First-principles data

SevenNet-0+D3(BJ) (machine-learned potential) predicts that C4H12Br4CuN2 (space group No. 15) (at 9 GPa) (remark: doubtful: it relaxed to a cell whose proportions differ from the given one's by over 8%) has a softest optical mode frequency at q = 0 (negative if unstable) of 36.50 cm^-1.